## C15 ScIr2 [Fd-3m]
DFT (r2SCAN) results
ρ: 14.32 g cm⁻³
energy relative to competing phases: 37 meV per atom
cohesive energy per atom: 6.90 eV/atom
total DOS at the Fermi energy: 0.61 per eV per atom

## Zr3Hg [Pm-3n]
r2SCAN+rVV10 results
B_0: 114 GPa

## AgV(SO4)2 [C2/m]
r2SCAN+U results
modulus of rigidity: 16 GPa
Young's modulus: 43 GPa

## K₃PdHg₂ [Pnma, no. 62]
DFT (r2SCAN) results
ρ: 4.80 g cm⁻³
energy relative to competing phases: 17 meV per atom
cohesive energy per atom: 1.48 eV/atom
total DOS at the Fermi energy: 0.32 per eV per atom

## Pt5AgSi [P4/mmm], compare: mixture
BEEF-vdW results
energy of formation ΔE_f at the BEEF-vdW level: -0.277 eV/atom
standard deviation σ_BEEF of the formation energy E_f: 0.035 eV/atom
ensemble uncertainty of the reaction energy for formation from the competing phases: 22 meV per atom
share of ensemble functionals that energetically favor it over the mixture of competing phases: 5 %

## DySbTe3 [P2/m]
rev-vdW-DF2 results
remark: 4f moments left out
magnetization M: 0.00 Bohr magnetons per atom

## Ti8O13 [P-1]
hybrid DFT (HSE06) results
calculated band gap E_g: 0.99 eV

## Cd₃Te₂S [Cc, no. 9]
r2SCAN+rVV10 results
average volume per atom: 31.1 Å³/atom